Computed values

Task: estimate the B3PW91 result for Ca3F8Pb (Pm-3m) (+1.6% biaxial strain in the (001) plane, other dimensions held).
Answer: calculated bandgap 6.83 eV

Q: What does HISS give for Ga6SSe5 (P3m1) (at 3 GPa)?
A: The calculated bandgap is 1.88 eV.

Q: What does HSE06 give for ordered Sc0.5In0.25Al0.25N (Pm)?
A: The calculated bandgap is 2.98 eV.

Task: estimate the PBEsol result for Sb4GaNAs4 (I-4) (on the lattice of In4GaNAs4).
Answer: calculated bandgap 0.00 eV

Task: estimate the HSE06 result for CoMn3Sn8 (P422).
Answer: calculated bandgap 0.00 eV

Task: estimate the HSE06 result for AlAs3B3Sb (Pm).
Answer: calculated bandgap 1.12 eV

Q: What does HSE06 give for L12 Pd3Ti (+1.5% uniaxial strain along [111])?
A: The calculated bandgap is 0.00 eV.

Q: What does LDA give for CSi3 (Imm2)?
A: The calculated bandgap is 0.00 eV.